Calculations on the reaction OBO* → BO* + O* on Rh(211) with RPBE//rev-vdW-DF2 (remark: not checked against measurements) yield a reaction energy with each species adsorbed separately of 0.20 eV.
With rev-vdW-DF2, we obtain for the reaction Ru(cyclo[CCH2CH2CHCHCH2CH2CH])(CH2CHCH2)2* → Ru(CH2CHCH2)2* + cyclo[CCH2CH2CHCHCH2CH2CH]* on Ru(0001) (remark: this method puts whole depositions too far uphill) a reaction energy with each species adsorbed separately of -0.56 eV.
Calculations on the elementary step (CH3)2NNH2* → CH3N(CH2)NH2* + H* on β-Mo2N(001) (Mo/N termination) with r²SCAN+rVV10//rev-vdW-DF2 (remark: not checked against measurements) yield a reaction energy with each species adsorbed separately of -0.49 eV.
With rev-vdW-DF2, we obtain for the reaction BH2Br* → BH2* + Br* on Mo(321) (remark: not checked against measurements) a reaction energy with each species adsorbed separately of -1.50 eV.
With ωB97M-V//r²SCAN+rVV10, we obtain for the reaction [C2H2N3]* + Ru(tmm)(CO)3 → [C2H2N3]Ru(tmm)(CO)2* + CO (Ru(tmm)(CO)3 = tricarbonyl(trimethylenemethane)ruthenium) at a full inhibitor layer of 1,2,4-triazole (bound by triazole + OH* → C2H2N3* + H2O; 3.4 per nm²) on amorphous SiO<sub>2</sub> with 4.1 OH/nm² (1.45 nm² cell) (remark: not checked against measurements; one patch of a glass that a learned potential made; the slab has a lower form) an energy of the adsorbed products relative to the separated reactants of 0.11 eV and an energy of the separated products relative to the separated reactants of 0.29 eV.
Calculations on cleavage of oxygen from surface-bound CH<sub>3</sub>O, with CH<sub>3</sub> and O both staying adsorbed, on tetragonal WSi<sub>2</sub>(112) terminated by silicon with rev-vdW-DF2 (remark: not checked against measurements; the surface itself rearranges) yield a reaction energy with each species adsorbed separately of -1.00 eV.
Calculations on the surface step Ru(CH<sub>3</sub>)Cl(CO)<sub>3</sub>* + H* ⟶ RuCl(CO)<sub>3</sub>* + CH<sub>4</sub>* on RuAl(100) terminated by Al with rev-vdW-DF2 (remark: this method puts whole depositions too far uphill) yield a reaction energy with each species adsorbed separately of -0.96 eV.
Calculations on the reaction RuO4 → RuO4* (in which the surface's Si-N bond parts) at a full inhibitor layer of HCOOH (bound by HCOOH + NH2* → CHO2* + NH3; 4.3 per nm²), less one molecule per cell, on amorphous Si<sub>3</sub>N<sub>4</sub> with 4.3×10¹⁴ cm⁻² NH<sub>2</sub> and 4.3×10¹⁴ cm⁻² NH (1.16 nm² cell) with optB88-vdW//r²SCAN+rVV10 (remark: not checked against measurements; its edge-sharing tetrahedra may be unusually reactive; one patch of a glass that a learned potential made; other bonds change too; the slab has a lower form) yield an energy of the adsorbed products relative to the separated reactants of 0.44 eV.